DFT results

orthorhombic HfGeO₄ [Cmmm, #65], in the TiGeO₄ lattice
functional: GW (G₀W₀@PBE)
theoretical lowest direct band-gap energy E_dir: 3.906 eV

trigonal MgZn₅O₆ [P3m1, #156], uniaxially strained by +2% along [11̄00]
functional: r2SCAN meta-GGA
theoretical lowest direct band-gap energy E_dir: 1.449 eV